Computed values

At the r²SCAN on HSE06 geometries level, the N_O-Al_Zr associate in m-zirconium oxide (charge +1, spin 1/2, on the O site with 3 Zr at a mean 2.09 Å, about C1 symmetry, nucleus: Zr with 6 O at 2.03 to 2.30 Å and 1 N at 2.24 Å, 2.24 Å from the atom with the most spin) (remark: this charge is never the stable one; the isotropic part lacks core polarization; in a test radical the isotropic part was over 25% off the all-electron value) shows a b(⁹¹Zr) (axial hf coupling, A∥ = a + 2b) of 0.63 MHz.